{"compound": "CuAg2AsO4(001) surface", "space_group": "P1", "system": "top layer half a plane of Cu, then half a plane of Ag and 2 O and, on the other side, top layer half a plane of Ag, then half a plane of Cu and O", "method": "r2SCAN meta-GGA", "mean surface energy [J/m²]": 0.47, "mean tensile surface stress averaged over directions [N/m]": -0.9}
{"compound": "half-Heusler BiNiTm(100) surface", "system": "top layer Ni, then TmBi and, on the other side, top layer TmBi, then Ni", "method": "r2SCAN meta-GGA", "mean surface energy [J/m²]": 1.29, "mean tensile surface stress averaged over directions [N/m]": 0.1}
{"compound": "6R-tantalum diselenide(0001) surface", "system": "top layer Se, then Ta, Se and Se and, on the other side, top layer Se, then Ta", "method": "r2SCAN+rVV10", "mean surface energy [J/m²]": 0.21, "cleavage energy [meV/Å²]": 26.2, "mean tensile surface stress averaged over directions [N/m]": -0.1}
{"compound": "Mg5Te4Se(10-10) surface", "space_group": "P3m1", "system": "top layer Mg5Te5, then Mg5Te3Se2 and, on the other side, top layer Mg5Te3Se2, then Mg5Te5", "method": "r2SCAN+rVV10", "mean surface energy [J/m²]": 0.43, "filled surface states above valence top [eV]": 0.21, "mean tensile surface stress averaged over directions [N/m]": 0.1}
{"compound": "AlSc2(0001) surface", "space_group": "P63/mmc", "system": "top layer ScAl, then Sc and, on the other side, top layer Sc, then ScAl", "method": "r2SCAN meta-GGA", "mean surface energy [J/m²]": 1.48, "mean tensile surface stress averaged over directions [N/m]": 0.9}
{"compound": "Ge7Si25(110) surface", "space_group": "P1", "system": "top layer GeSi7, then 8 Si and, on the other side, top layer Ge4Si4, then Ge2Si6", "method": "r2SCAN meta-GGA", "mean surface energy [J/m²]": 1.40, "mean tensile surface stress averaged over directions [N/m]": 1.1}
{"compound": "NiCoYSi2(103) surface", "space_group": "I-4m2", "system": "top layer Co, then Si and, on the other side, top layer Ni, then Si", "method": "r2SCAN meta-GGA", "mean surface energy [J/m²]": 1.69, "mean tensile surface stress averaged over directions [N/m]": 0.4}
{"compound": "RhLi(10-11) surface", "space_group": "P-6m2", "system": "top layer Li, then Rh and, on the other side, top layer Rh, then Li", "method": "r2SCAN meta-GGA", "mean surface energy [J/m²]": 1.50, "mean tensile surface stress averaged over directions [N/m]": 1.1}
{"compound": "CrAlMnO4 spinel(001) surface", "space_group": "Imma", "system": "top layer half a plane of Mn, then 2 O and 2 Cr and, on the other side, top layer half a plane of Mn, then 2 O and 2 Al", "method": "r2SCAN+U", "mean surface energy [J/m²]": 1.50, "filled surface states above valence top [eV]": 0.88, "empty surface states below conduction bottom [eV]": 0.70, "mean tensile surface stress averaged over directions [N/m]": 0.6}
{"compound": "SnLa3N2(010) surface", "space_group": "Pmmn", "system": "top layer N, then La and, on the other side, top layer LaSn, then N", "method": "r2SCAN+rVV10", "mean surface energy [J/m²]": 0.93, "mean tensile surface stress averaged over directions [N/m]": 0.7}
{"compound": "PdCaBa3O6(02-21) surface", "space_group": "R-3c", "system": "top layer O, then BaCa and, on the other side, top layer O, then O and Ba", "method": "r2SCAN meta-GGA", "mean surface energy [J/m²]": 1.21, "filled surface states above valence top [eV]": 0.50, "empty surface states below conduction bottom [eV]": 0.83, "mean tensile surface stress averaged over directions [N/m]": 0.4}
{"compound": "Co5B16", "space_group": "Pmma", "system": "(101) surface, ending in B over B, Co (out of CoB2), B (out of CoB) and B and, on the other side, ending in Co (out of CoB) over 2 B (out of CoB2), B, Co and B", "method": "r2SCAN meta-GGA", "mean surface energy [J/m²]": 2.72, "mean tensile surface stress averaged over directions [N/m]": 1.7}